At the r²SCAN level, Ni substituting for Au in CrPt6Au (P4/mmm) (1 in 4) shows a density of states within about 0.4 eV of the Fermi level of 1.038 states/eV per atom, a spin polarisation near the Fermi level of 23.97 %, a net spin moment of the cell of 12.58 μB and a largest spin moment on one atom of 2.964 μB.
At the HSE06 level, Ca2PbSnO6(010) (P2_1/c) (t_film = 5.8 Å) shows a theoretical band gap of 2.8 eV.